harmonic transition-state theory on r²SCAN+rVV10//rev-vdW-DF2 gives the decomposition of surface-bound MoCl4 to surface-bound MoCl3 and Cl on Mo(110) with 7.1 coadsorbed NH per nm² (1.12 nm² cell) (remark: the same calculation in rev-vdW-DF2 missed its lab check on clean surfaces' barriers; the layer has a lower arrangement that the search missed; the barrier may be far too high, as the path may not begin at the reactant's lowest pose; the layer rearranges into a higher form than its reference, and a lower one may exist; the search may have missed a lower arrangement of the layer; may be too fast, as any rise to the separated fragments isn't counted) a log10 of the reactive sticking coefficient at 300 °C, neglecting site blocking by the layer of 0.0.

harmonic transition-state theory on RPBE//rev-vdW-DF2 predicts that the dissociation of TiBr4* into TiBr3* and Br* on the Si-terminated C54 TiSi2(111) surface precovered with 17.6 Ti atoms/nm² (1.36 nm² cell) (remark: may be too fast, as any rise to the separated fragments isn't counted) has a base-10 logarithm of the reactive sticking coefficient at 300 °C of 0.0.

harmonic transition-state theory on RPBE//rev-vdW-DF2 predicts that the reaction Rh(cod)(Cp)* → Rh(Cp)* + cod* on Rh(111) precovered with 3.8 NH per nm² (1.57 nm² cell, cod: 1,5-cyclooctadiene) (remark: DFT didn't follow the whole path; may be too fast, as any rise to the separated fragments isn't counted) has a log10 of the reactive sticking coefficient at 300 °C, neglecting site blocking by the layer of -29.5.

harmonic transition-state theory on rev-vdW-DF2 gives IrF6* → IrF5* + F* on Ir(111) precovered with 7.8 Si/nm² (1.03 nm² cell) (remark: this method missed its lab check on clean surfaces' barriers; the surface itself rearranges; may be too fast, as any rise to the separated fragments isn't counted; further bonds break past the saddle) a base-10 logarithm of the reactive sticking coefficient at 300 °C of 0.0.

harmonic transition-state theory on RPBE//rev-vdW-DF2 predicts that the reaction Al(CH3)3* → Al(CH3)2* + CH3* on Al-terminated θ-CuAl2(001) precovered with 2.2 acac per nm² (1.83 nm² cell, acac: acetylacetonate) (remark: the layer has a lower arrangement that the search missed; the layer rearranges into a higher form than its reference, and a lower one may exist; the barrier may be too low, as DFT didn't follow the whole path; getting through the layer probably has a higher barrier) has a log10 of the reactive sticking coefficient at 300 °C, neglecting site blocking by the layer of -23.3.

harmonic transition-state theory on RPBE//rev-vdW-DF2 predicts that the reaction Ru(CH2CHCHCH2)(PhEt)* → Ru(PhEt)* + CH2CHCHCH2* on Ru(0001) precovered with 0.6 PhEt per nm² (1.59 nm² cell, PhEt: ethylbenzene) (remark: DFT didn't follow the whole path; may be too fast, as any rise to the separated fragments isn't counted) has a log10 of the reactive sticking coefficient at 300 °C, neglecting site blocking by the layer of -10.6.

harmonic transition-state theory on optB88-vdW//rev-vdW-DF2 predicts that the reaction AlCl* → Al* + Cl* on Al/Ni-terminated NiAl(110) precovered with 10.7 O per nm² (0.94 nm² cell) (remark: the same calculation in rev-vdW-DF2 missed its lab check on clean surfaces' barriers; the surface itself rearranges; any barrier to entering the layer is left out; only an estimate, as no saddle converged) has a log10 of the reactive sticking coefficient at 300 °C, neglecting site blocking by the layer of 0.0.

harmonic transition-state theory on r²SCAN+rVV10//rev-vdW-DF2 gives Si3H8* dissociation to SiH3SiH2SiH2* + H* over the Ru/Si-terminated CsCl-type RuSi(110) slab (remark: the same calculation in rev-vdW-DF2 missed its lab check on barriers; the surface itself rearranges; it probably has a faster way to split) a base-10 logarithm of the reactive sticking coefficient at 300 °C of 0.0.